Calculations on AgGaTeS (space group Cc) with hybrid DFT (HSE06) yield a calculated bandgap energy of 1.63 eV. With hybrid DFT (HSE06), we obtain for NaBiTeO6 (space group P312, no. 149) a calculated bandgap energy of 2.94 eV.